Computed values

Compound; Symmetry; Theory; Heat of formation [eV per atom]
V6CoRh; Pm-3, No. 200; r²SCAN; -0.25
Ca2Pd3CuGa4; P-4m2, No. 115; r²SCAN; -0.65
CsCuScTe3; P2_1/m, No. 11; r2SCAN+rVV10; -1.02
ordered NaIn0.5Ga0.5F3; R3, No. 146; r²SCAN; -2.72
ordered TiMnFeGe0.5Si0.5; P-4m2, No. 115; r²SCAN; -0.31
RbPdPSe4; I4/mcm, No. 140; r2SCAN+rVV10; -0.58
Sr2Pd3AgSn4; P-4m2, No. 115; r²SCAN; -0.65
SrAu2GeS4; I222, No. 23; r2SCAN+rVV10; -0.80
BaIr2F12; P-1; r2SCAN+rVV10; -2.24
Na2MnCr2O6; C2/m, No. 12; r2SCAN+U; -2.20
CrTi2Se6; C2/m, No. 12; r2SCAN+rVV10; -1.08
KHC5O4S2; P2_1/c, No. 14; r2SCAN+rVV10; -0.73